Calculated properties

1. slab model of the tetragonal Hf0.5Zr0.5O2 (110) surface (P42/nmc, free-standing, 6 cation layers), indexed on a 3.6 × 3.6 × 5.2 Å cell, Hf and Zr in alternate planes, with 2 HCl taken up on each face per 26 Å² cell: HSE06 on r2SCAN+rVV10 geometries (remark: not checked against measurements; the bare film is only metastable; it may have no barrier to the lower form; sensitive to the arrangement of H; only metastable) change in ionisation energy from the bare film (from the bulk band edge, mean of both faces) 0.73 eV
2. monoclinic zirconium(IV) oxide, nearest-neighbor C_O–Sr_Zr pair, charge +1, spin 1/2, on the O site with 3 Zr at a mean 2.09 Å, about C1 symmetry, nucleus: Zr with 6 O at 2.00 to 2.30 Å and 1 C at 2.43 Å, 2.43 Å from the atom with the most spin: DD-PBE0 on HSE06 geometries (remark: this charge is never the stable one; the isotropic part is numerically unsure by about 3 MHz; the isotropic part lacks core polarization) isotropic ⁹¹Zr hyperfine coupling a -24.5 MHz
3. amorphous Al2O3 with 7.2 OH groups/nm², C atom (bonded to 3 H and N; one of 4 alike) of intact adsorbed Zr(NEtMe)4, coverage 0.45 per nm²: r2SCAN on r2SCAN+rVV10 geometries (remark: one small patch, and a learned potential made the glass; the surface is metastable, as it has a lower form; at best metastable, as a reacted form is lower; a bond of the surface opens) Bader charge of C (ground state) 0.20 e, Bader charge of C (with the core hole, counting its charge) -0.85 e, adsorbate's gain of Bader electrons with the core hole (which overstates the charge transfer) 0.10, range of the initial-state C 1s shifts over the like atoms (highest less lowest) 0.50 eV
4. gaseous NbF5(NHMe2), name: (dimethylamine)pentafluoroniobium: binary-encounter-Bethe (BEB) theory on Hartree-Fock orbitals with an ωB97M-V threshold (remark: not checked against measurements) peak total electron-impact ionization cross section 14.6 Å², electron energy at the peak of the ionization cross section 106 eV
5. amorphous In-Ga oxide (In:Ga = 1:1), O vacancy holding one H (charge 0; as H on metal; the missing O was bonded to 2 In and 1 Ga; nearest metals Ga at 2.0 Å, In at 2.0 Å, In at 2.1 Å, In at 3.7 Å and Ga at 3.7 Å): r2SCAN (remark: not checked against measurements; a learned potential made the glass; it may ionize in a larger cell; this form is never the stable one in HSE06) standard deviation of the whole ESR pattern from In, Ga and H hyperfine splittings 116.7 mT, standard deviation of the whole ESR pattern from In, Ga and H hyperfine splittings (without the nucleus that adds most) 38.0 mT, participation ratio of the spin (as a share of a cell of about 180 atoms) 0.030
6. reaction Mo(CH2CHCH2)Cp(CO)2(g) + 7 H2(g) → Mo(s) + CH2CCH2(g) + 2 CO(g) + 5 CH4(g): ωB97M-V with measured sublimation enthalpies (remark: this method missed its lab check) reaction enthalpy at 298 K -3.47 eV
7. amorphous In-Zn oxide (In:Zn = 1:5), O atom (bonded to 1 In and 3 Zn; 3.72 Å from the defect) at an O vacancy (charge +2; the missing O was bonded to 4 Zn; nearest metals Zn at 1.9 Å, Zn at 2.0 Å, Zn at 2.1 Å, Zn at 2.9 Å and Zn at 3.3 Å): HSE06 on r2SCAN geometries (remark: such values missed their lab check; a learned potential made the glass) quadrupole coupling C_Q of ¹⁷O 1.19 MHz
8. amorphous-phase Ir50Ta50, melt-quenched: r2SCAN on PBEsol geometries (remark: a learned potential made the glass) rough share of the projected density of states at the Fermi level (on Ir) 43 %, rough share of the projected density of states at the Fermi level (on Ta) 57 %
9. initially bare NiSi(010), in the setting Pnma, whose b is the shortest axis, after adsorbing 0.9 O per nm², 1.13 nm² cell: RPBE//r2SCAN+rVV10 (remark: a rebuilt layer, which a real surface needn't reach; the starting surface has a lower form) work function 4.74 eV, change in work function from the unmodified surface 0.19 eV
10. gas-phase ion-pair formation e⁻ + CoCp(CO)(CNMe) → Co(CO)(CNMe)⁺ + Cp⁻ + e⁻, CNMe: methyl isocyanide: PBE0-D3(BJ)//ωB97X-D3(BJ) (remark: not checked against measurements) thermochemical threshold energy at 0 K 7.22 eV
11. CH3 adsorbed on an Al/Ni-terminated NiAl(110) slab already carrying 1.2 iPr-dad per nm², 1.64 nm² cell, iPr-dad: 1,4-diisopropyl-1,4-diazabutadiene: r2SCAN+rVV10//rev-vdW-DF2 (remark: the same calculation in rev-vdW-DF2 missed its lab check on clean surfaces; the clean surface's cell may differ in width) change in adsorption energy from the clean surface (positive if weaker) 0.02 eV
12. a W vacancy near the interface of amorphous HfO2 on monolayer WSe2, 3.2 Å into the monolayer WSe2 from interface 2, at a site bonded to 6 Se: HSE06+D3(BJ) (remark: one site in one model) net spin moment (charge state 0) 0.00 μB, shortest distance across the vacancy, Se-Se (charge state 0) 3.21 Å
13. an O dangling bond (backed by one Ge) with F in place of the O near the interface of GeO2 on Ge(001), 5.0 Å into the amorphous GeO2 from interface 2: HISS (remark: one site in one model; shallow levels aren't counted) stable charge across the gap of Ge 0.00 e
14. AbbA BcA-stacked HfSSe/GaSe heterobilayer with HfSSe on top (S-Hf-Se from the bottom), sites lettered from the bottom, anions in capitals, strained to a common lattice: rev-vdW-DF2 (remark: not checked against measurements) electrostatic potential step (vacuum above minus below) -55.9 mV, interlayer shear mode of rigid layers 13.4 cm-1, interlayer breathing mode of rigid layers 27.5 cm-1
15. Na substituting for Ta in amorphous Ni50Ta50, mean over sites: r2SCAN (remark: not checked against measurements; a learned potential made the glass; only 2 sites gave a value) substitution energy (against bulk Na and bulk Ta) 2.62 eV
16. bixbyite yttrium sesquioxide, nearest-neighbor Al_Y–F_O pair, charge +1, C1 symmetry, atom: the defect's Al, with 4 O as neighbours: r2SCAN on-site force constant (stiffest axis, with all other atoms held) 20.5 eV/Å², on-site force constant (middle axis, with all other atoms held) 17.4 eV/Å², on-site force constant (softest axis, with all other atoms held) 15.2 eV/Å²